DFT results

Mg-doped m-Hf₀.₂₅Zr₀.₇₅O₂ (P21/c), 6.25 cat% Mg, with 3.12% compensating O vacancies, zero stress, one Zr₂₃Hf₇Mg₂O₆₂ special quasirandom structure (SQS)
functional: HSE06
remark: not checked against measurements
shortest axis of the pseudocubic unit cell: 5.145 angstrom
length of the middle pseudocubic axis: 5.167 angstrom
long-axis lattice parameter of the pseudocubic cell: 5.306 angstrom